Calculated properties

As (Pm-3m) by LDA => density of states N(E) averaged over approximately EF ± 0.2 eV 0.411 states/eV per atom, average Fermi velocity 16.14 10⁵ m/s
GeBi2Sb2Se7 (P3m1, no. 156), [1-100]–[0001] shear strain: +4.5% by PBE0@PBE (remark: doubtful: the step to a band edge, which was taken from another method's bands, may not hold here) => calculated min. direct gap 0.706 eV
AlScGa2O6 (P1, no. 1) by PBEsol => longest Al–X distance (X = first-shell neighbor) 2.099 Å
Hf2Ti2C3N (R3m), -0.8% uniaxial strain along [1-100] by PBE => cell length a 3.159 Å, unit-cell edge length c 30.93 Å, density 9.326 g/cm3, average nearest-neighbor distance 2.205 Å, shortest bond length from Ti to its first coordination sphere 2.147 Å, longest Ti–X distance (X = first-shell neighbor) 2.254 Å